Simulation summary

| Formula | Space group | System | Theory | Remark | Result |
|---|---|---|---|---|---|
| CsLi2P | Pmmn | (001) surface | r2SCAN meta-GGA | - | γ_surf 0.28 J/m2 |
| Mg₇ZnAl₈O₈N₈ | P1 | - | HSE06 hybrid DFT | - | mass density 3.24 g/cc; formation energy with respect to competing phases 69 meV atom⁻¹ |
| HfCrSi(210) surface | Pnma | - | PET-MAD, on structures that it relaxed and DFT didn't | on (210), with the saddle 0.55 eV below the gas | activation energy for dissociative chemisorption of NH₃(g) (ML potential energies and geometries) 0.00 eV |
| Fe₇Ni₅ | Cmmm | - | r2SCAN meta-GGA | - | volume 11.4 Å³ per atom |
| KGd(CO₃)₂ | C2/c | - | HSE06 hybrid DFT | - | calculated direct band gap 6.15 eV; calculated band-gap energy (incl. SOC) 6.03 eV |
| Tb6CoBi2 | P-62m | - | r2SCAN meta-GGA | - | minimum swap energy ΔE_swap over pairs of unlike atoms 1.31 eV |
| half-Heusler MnNiAs | - | - | r2SCAN meta-GGA | - | net magnetization 1.34 μ_B/atom |
| BeZnSi₂As₄ | I4̄ | Sc_{Si} defect | the study of a defect (r2SCAN, against HSE06's band edges) | - | defect formation energy (DFE) with EF at the center of the band gap, under defect-favoring growth conditions 1.46 eV; defect formation energy E_f (most stable site, EF at mid-gap, growth conditions favoring the defect) 1.46 eV |